Computed values

Formula, Space group, System, Method, Remark, Result, observed
Cs2Al2P2S, "C2/m, No. 12", -, HSE06 hybrid DFT, -, calculated maximum gap around the Fermi energy 2.596 eV; calculated gap between the highest occupied and lowest unoccupied levels 2.596 eV, -
PdPt5CoAl2, "Fmm2, No. 42", -, r2SCAN meta-GGA, -, maximum local spin moment 2.094 Bohr magnetons, -
Cu2ZnI4, I-42m, "(101) surface, 10.6 Å film", GGA-PBEsol, -, ionization energy 5.24 eV, -
TiP4, C2/c, -, MACE-MPA-0 (machine-learned potential), -, V/N 17.4 Å^3/atom, -
YScAu2Ga2, -, "film with its surfaces parallel to the (11-20) planes, ≈9 Å thick, Au → Hg substitution at the outermost Au sites", HSE06 hybrid DFT, -, DOS within ~0.2 eV of EF 0.510 states/eV per atom, -
LaZr2Ga2, "I4/mmm, No. 139", "neutral Ga on the La site, 25-site supercell, all Δμ = 0 relative to the elemental phases", GGA-PBEsol, -, energy of formation 3.04 eV, -
CrB-type ZrSi, -, "Zn atom occupying a Si lattice site, sublattice concentration 1/12", HSE06 hybrid DFT, -, DOS within ~0.4 eV of EF 0.270 states/eV per atom, -
Hf5IrNi2, "Fmmm, No. 69", "neutral B interstitial, 32-site supercell, all Δμ = 0 relative to the elemental phases", vdW-DF2, doubtful: it includes the strain energy of another functional's geometry, energy of formation 0.90 eV, -
In3AlP2As2, "C2, No. 5", "neutral Cu interstitial, 32-site supercell", BEEF-vdW, -, calculated maximum gap around the Fermi energy 0.591 eV; calculated gap between the highest occupied and lowest unoccupied levels 0.000 eV, -
Fe2RhAu, "P4/mmm, No. 123", "neutral Au monovacancy, 32-site supercell", r2SCAN meta-GGA, -, DOS within ~0.4 eV of EF 0.677 states/eV per atom; spin polarization near EF -60.71 %; total magnetic moment per cell 58.22 Bohr magnetons; maximum local spin moment 3.308 Bohr magnetons, -
(111)-oriented fluorite-type AuGa2 surface, -, 10.5 Å thick film, r2SCAN+rVV10, doubtful: it includes the strain energy of another functional's geometry, surface energy per unit area 0.95 J m⁻², -
Ga3Al4N3As4, "Imm2, No. 44", -, r2SCAN meta-GGA, -, lattice parameter a 3.633 angstrom; lattice constant b 3.660 angstrom; lattice parameter c 35.55 angstrom, -
Y2Pd2Si, "C2/m, No. 12", -, PBEsol+DMFT, -, max. long-lived d moment (PM state) 0.016 Bohr magnetons; maximum equal-time d-shell moment 0.754 Bohr magnetons; quasiparticle mass renormalization 1.006, -
weberite-type MgAg2GaF7, -, "Br atom occupying a F lattice site (next to 1 Ga), sublattice concentration 1/28", r2SCAN meta-GGA, -, energy of substitution 2.17 eV, -
ferroelectric LiTaO3, "R3c, No. 161", "Bi atom occupying a Li lattice site, 12.5% Bi doping", HSE06 hybrid DFT, "doubtful: the moment doesn't fit the electron count, so bands are partly filled on this k-mesh", calculated maximum gap around the Fermi energy 4.027 eV; calculated gap between the highest occupied and lowest unoccupied levels 0.000 eV; total magnetic moment per cell 0.750 Bohr magnetons; maximum local spin moment 0.150 Bohr magnetons, undoped LiTaO3 (R3c): band gap 4.7 eV
(010)-oriented Al5P3As2 surface, "Cm, No. 8", 7.8 Å thick film, HISS, -, calculated smallest valence-to-conduction band gap at the same k-point 2.465 eV, -